DFT results

According to HSE, a (001)-oriented TiNiSi-type LaPdSn surface (11.9 Å film) has a calculated energy band gap of 0.00 eV. At the GGA-PBEsol level, Ta2Ga in I4/mmm, no. 139 shows a calculated energy band gap of 0.00 eV. At the HSE level, a (100)-oriented zinc tantalate surface in Imm2, no. 44 (5.6 Å film) shows a calculated energy band gap of 5.41 eV. Measurements on bulk ZnTa2O6 (Pbcn) find a band gap of 4.36 eV. According to GGA-PBEsol, a (11-20)-oriented Zr4AuGaN2 surface in P-6m2, no. 187 (4.9 Å film) has a calculated energy band gap of 0.00 eV. At the r²SCAN level, Rb2NaIrBr6 in C2/m, no. 12 shows a calculated energy band gap of 2.09 eV. At the r2SCAN+SOC level, PtAg3 in I4/mmm, no. 139 shows a calculated energy band gap of 0.00 eV. According to HISS, the (110) surface of Ti3FeRh2 in P4/mmm (4.1 Å film) has a calculated energy band gap of 0.00 eV. According to GGA-PBEsol, the (001) surface of AgInBi in Immm (17.6 Å film) has a calculated energy band gap of 0.00 eV.